At the HSE level, SrAlF6 (Fm-3m, cubic) (on the lattice of CaAlF6) shows a frequency of the lowest Γ-point optical mode (negative values denote imaginary frequencies) of -95.99 cm⁻¹. According to HSE, Mn2SnS4 (Cmmm, orthorhombic) (+1.5% shear strain between [010] and [100]) has a frequency of the lowest Γ-point optical mode (negative values denote imaginary frequencies) of 73.47 cm⁻¹. At the GGA-PBEsol level, Pb2Be4S3Se3 (P3m1) (on the lattice of Hg2Be4S3Se3) shows a frequency of the lowest Γ-point optical mode (negative values denote imaginary frequencies) of -64.38 cm⁻¹. According to Stillinger-Weber (force field), CdHgZn2S4 (R3m, rhombohedral) (-1.5% uniaxial strain along [11-20]) has a frequency of the lowest Γ-point optical mode (negative values denote imaginary frequencies) of 47.71 cm⁻¹. At the SevenNet-l3i5 (machine-learned potential) level, Rb2PbF2Cl2 (I4/mmm, tetragonal) shows a frequency of the lowest Γ-point optical mode (negative values denote imaginary frequencies) of -29.68 cm⁻¹. At the GGA-PBEsol level, MgCdHgZnSe4 (Pm, monoclinic) shows a frequency of the lowest Γ-point optical mode (negative values denote imaginary frequencies) of 27.76 cm⁻¹. At the GGA-PBEsol level, Ca2LaBiO6 (R-3) shows a frequency of the lowest Γ-point optical mode (negative values denote imaginary frequencies) of 125.7 cm⁻¹, an average high-frequency dielectric constant of 4.596, a zero-frequency electronic refractive index (directional average) of 2.144 and a birefringence Δn (n_e − n_o) of -0.002. According to r²SCAN, GeSi5 (I-4m2, tetragonal) (-1% uniaxial strain along [110]) has a frequency of the lowest Γ-point optical mode (negative values denote imaginary frequencies) of 122.6 cm⁻¹, a κ_l,avg (300 K) of 69.31 W m⁻¹ K⁻¹, a κ_lat ⊥ c at room temperature of 76.01 W m⁻¹ K⁻¹ and a Tr(κ_L)/3 at room temperature with zero isotopic mass variance of 77.25 W m⁻¹ K⁻¹. According to r²SCAN, Co6Zn3Si2Ge (Cmmm, orthorhombic) (-1% biaxial strain in the (001) plane) has a frequency of the lowest Γ-point optical mode (negative values denote imaginary frequencies) of 137.8 cm⁻¹. According to BEEF-vdW, Ga2NP (R3m, rhombohedral) (+3% biaxial strain in the (0001) plane) has a frequency of the lowest Γ-point optical mode (negative values denote imaginary frequencies) of 68.15 cm⁻¹. At the GGA-PBEsol level, Sr2Hf3S8 (C2/m, monoclinic) (at 4 GPa) shows a frequency of the lowest Γ-point optical mode (negative values denote imaginary frequencies) of 58.81 cm⁻¹, an average high-frequency dielectric constant of 7.139 and a zero-frequency electronic refractive index (directional average) of 2.672. At the SevenNet-l3i5+D3(BJ) (machine-learned potential) level, BeZnSeTe (R3m, rhombohedral) shows a frequency of the lowest Γ-point optical mode (negative values denote imaginary frequencies) of 31.09 cm⁻¹. According to GGA-PBEsol, LiZn2GaSe4 (I-42m, tetragonal) has a frequency of the lowest Γ-point optical mode (negative values denote imaginary frequencies) of 67.62 cm⁻¹, an average high-frequency dielectric constant of 6.722 and a zero-frequency electronic refractive index (directional average) of 2.593. At the r²SCAN level, MgCu2GeTe4 (I-42m, tetragonal) (at 6 GPa) shows a frequency of the lowest Γ-point optical mode (negative values denote imaginary frequencies) of 32.67 cm⁻¹. At the PET-OMat-S (machine-learned potential) level, Hf3TaO (Pm-3m) (+1.5% uniaxial strain along [110]) shows a frequency of the lowest Γ-point optical mode (negative values denote imaginary frequencies) of 102.3 cm⁻¹. At the GFN1-xTB (tight binding) level, 3R-niobium diselenide (+1% biaxial strain in the (0001) plane) (remark: doubtful: it relaxed to a cell whose proportions differ from the given one's by over 8%) shows a frequency of the lowest Γ-point optical mode (negative values denote imaginary frequencies) of 89.59 cm⁻¹. According to SevenNet-0+D3(BJ) (machine-learned potential), Hf3ZrO8 (P2/m, monoclinic) has a frequency of the lowest Γ-point optical mode (negative values denote imaginary frequencies) of 73.13 cm⁻¹. According to r²SCAN, SrAg2SiS3Se (P1) (on the lattice of BaAg2SiS3Se) has a frequency of the lowest Γ-point optical mode (negative values denote imaginary frequencies) of 39.20 cm⁻¹. According to r2SCAN+D3(BJ), Hf3S2SeTe3 (R3, rhombohedral) (-2% biaxial strain in the (0001) plane) has a frequency of the lowest Γ-point optical mode (negative values denote imaginary frequencies) of 65.72 cm⁻¹. According to GGA-PBEsol, CdZnSn2As4 (I-4) (at 1.5 GPa) has a frequency of the lowest Γ-point optical mode (negative values denote imaginary frequencies) of 45.21 cm⁻¹. According to PET-OMat-S (machine-learned potential), NiCo3GeSi3 (R3, rhombohedral) has a frequency of the lowest Γ-point optical mode (negative values denote imaginary frequencies) of 156.4 cm⁻¹. According to GGA-PBEsol, Nb4Rh4Sn3Sb (P-43m) (-0.5% biaxial strain in the (111) plane) has a frequency of the lowest Γ-point optical mode (negative values denote imaginary frequencies) of 77.23 cm⁻¹. According to PET-OMAD-S (machine-learned potential), D022 VNi3 (I4/mmm) (-1.5% biaxial strain in the (001) plane) has a frequency of the lowest Γ-point optical mode (negative values denote imaginary frequencies) of 211.1 cm⁻¹. At the r²SCAN level, Ca2InGaN2 (P4mm, tetragonal) shows a frequency of the lowest Γ-point optical mode (negative values denote imaginary frequencies) of 103.9 cm⁻¹. According to GGA-PBEsol, MgB2C2 (I4/mcm, tetragonal) has a frequency of the lowest Γ-point optical mode (negative values denote imaginary frequencies) of 77.19 cm⁻¹. At the GGA-PBEsol level, CdZn2O3 (P3m1) shows a frequency of the lowest Γ-point optical mode (negative values denote imaginary frequencies) of 46.95 cm⁻¹. At the PET-OMat-S (machine-learned potential) level, HgZn2Se3 (C2) shows a frequency of the lowest Γ-point optical mode (negative values denote imaginary frequencies) of 36.66 cm⁻¹, a κ_l,avg (300 K) of 1.182 W m⁻¹ K⁻¹ and a Tr(κ_L)/3 at room temperature with zero isotopic mass variance of 1.188 W m⁻¹ K⁻¹. According to r²SCAN, Ba3P2O2Se6 (P-3m1, trigonal) (+0.75% biaxial strain in the (0001) plane) has a frequency of the lowest Γ-point optical mode (negative values denote imaginary frequencies) of -33.86 cm⁻¹, an average high-frequency dielectric constant of 4.557 and a zero-frequency electronic refractive index (directional average) of 2.135. According to SevenNet-0 (machine-learned potential), Mg3HgO4 (Cmmm) has a frequency of the lowest Γ-point optical mode (negative values denote imaginary frequencies) of 103.7 cm⁻¹. According to GGA-PBEsol, kesterite Cu2ZnGeS4 (I-4) (+3% biaxial strain in the (100) plane, other dimensions held) has a frequency of the lowest Γ-point optical mode (negative values denote imaginary frequencies) of 82.74 cm⁻¹. At the MACE-MPA-0 (machine-learned potential) level, InCu3O2 (R-3m, rhombohedral) shows a frequency of the lowest Γ-point optical mode (negative values denote imaginary frequencies) of 37.41 cm⁻¹. According to GGA-PBEsol, LiNi2Au9 (P-3m1, trigonal) has a frequency of the lowest Γ-point optical mode (negative values denote imaginary frequencies) of 41.73 cm⁻¹.